Calculated properties

[LAK on r2SCAN geometries] amorphous InGaZnO_x (In/Ga/Zn molar ratio 4/1/1), In atom (bonded to 5 O and 1 H; to 5 O without the defect; 2.11 Å from the defect) at an O vacancy holding two H (charge +2; as one H on metal and a hydroxyl; the missing O was bonded to 3 In and 1 Zn; nearest metals Zn at 1.9 Å, In at 2.1 Å, In at 2.2 Å, In at 2.4 Å and In at 3.6 Å) (remark: such values missed their lab check, which had only other elements; a learned potential made the glass): ¹¹⁵In quadrupolar coupling constant C_Q = 214 MHz
[RPBE//r2SCAN+rVV10] Nb(110) with 3.3 F/nm² on the terrace, etch step *NbF3 + *F → NbF4(g) (the Nb is an adatom, and takes F from the terrace), surface unit cell of 1.23 nm² (remark: not checked against measurements; the open-shell product is less sure; the product is barely a minimum): E_des of the gaseous product = 1.47 eV
[r2SCAN] amorphous In-Ga-Zn oxide (In:Ga:Zn = 1:3:2), O atom (bonded to 2 In and 1 Ga at 1.84 to 2.15 Å), defect-free, quenched sample 2 (remark: such values missed their lab check; a learned potential made the glass): C_Q (e²qQ/h) of ¹⁷O = 5.48 MHz, asymmetry η_Q of the quadrupole coupling tensor = 0.73
[r2SCAN+rVV10] defective monoclinic Hf0.5Zr0.5O2 (P21/c) containing non-charge-compensated O vacancies, 1.56% of O sites, in-plane cell vectors of the polar phase's (001) plane scaled by +2% biaxial strain, own orientation of lowest energy, one special quasi-random Hf16Zr16O63 cell: average Born effective charge of Hf = 5.22 e, average Born effective charge of Zr = 5.13 e, average Born effective charge of O = -2.63 e
[ωB97M-V//ωB97X-D3(BJ)] gaseous MoBr2(CO)4, name: dibromotetracarbonylmolybdenum: Mo 4d AO contribution to the excess-electron MO (optimized anion) = 55 %, Br 4p AO contribution to the excess-electron MO (optimized anion) = 19 %, O 2p AO contribution to the excess-electron MO (optimized anion) = 13 %, C 2p AO contribution to the excess-electron MO (optimized anion) = 10 %, rms radius of the added electron's orbital at the anion equilibrium geometry = 2.1 angstrom
[ωB97M-V//ωB97X-D3(BJ)] gas-phase dissociative electron attachment e⁻ + RhCp(CO)(N2) → Rh(CO)(N2) + Cp⁻ (remark: not checked against measurements): E_th (thermochemical, 0 K) = 1.28 eV
[harmonic transition-state theory on optB88-vdW//rev-vdW-DF2] MoOCl4* dissociation into MoOCl3* and Cl* on the Si-terminated (112) surface of tetragonal MoSi2 with 19.4 preadsorbed Mo atoms per nm², 1.24 nm² surface supercell (remark: the same calculation in rev-vdW-DF2 missed its lab check on clean surfaces' barriers; the saddle has no imaginary mode on a rigid slab; an earlier saddle may be higher; may be too fast, as any rise to the separated fragments isn't counted): log₁₀ of the surface reaction probability per collision from the gas phase at 300 °C = 0.0
[rev-vdW-DF2//r2SCAN+rVV10] Ru(0001) with 8.9 F/nm² on the terrace, etch step *RuO + *F → RuOF(g) (the Ru is an adatom, and takes F from the terrace), surface unit cell of 1.01 nm² (remark: not checked against measurements; a structure isn't fully relaxed; its electronic state is in doubt; the initial surface has a lower form): E_rxn to the adsorbed product state = -1.36 eV